r2SCAN predicts that an In atom (bonded to 6 O; 2.95 Å from the defect) at an O vacancy holding one H (charge -1; as H on metal; the missing O was bonded to 2 In and 1 Ga; nearest metals Ga at 2.1 Å, Ga at 2.3 Å, In at 2.6 Å, In at 2.8 Å and In at 3.5 Å) in InGaZnO4 in the amorphous phase (remark: such values missed their lab check, which had only other elements; a learned potential made the glass; it may ionize in a larger cell; metals trap two of the electrons, and in HSE06 such forms are almost never as stable as charge +1) has a C_Q (e²qQ/h) of ¹¹⁵In of 174 MHz and a quadrupole asymmetry parameter η of 0.29.